Within r²SCAN, MnRu3 [P6_3/mmc] is found to have a maximum local magnetic moment of 3.27 μB, a J_s of 0.25 T, an abs((N_↑ − N_↓)/(N_↑ + N_↓)) at E_F of 5 % and an energy of the lowest non-ferromagnetic order relative to the ferromagnetic state of 171 meV per magnetic atom.
Within r²SCAN, La3Ni2O7 [Cmcm] is found to have a D_calc of 7.12 g/cc and an energy relative to the most stable decomposition products of -3 meV/atom.
Bi8InIr7O32 [P1] was studied in r2SCANh (remark: the magnetic order is undecided), where its maximum local magnetic moment equals 0.85 μB and its J_s equals 0.00 T.
A neutral Se monovacancy (V_{Se}) in ZnSe (Se-rich) was studied in r²SCAN, where its formation enthalpy equals 3.95 eV.